DFT-LDA run on VPtSSe3 (space group Cm), two-dimensional crystal, 2 monolayers (remark: doubtful) finished: work function φ = 5.1 eV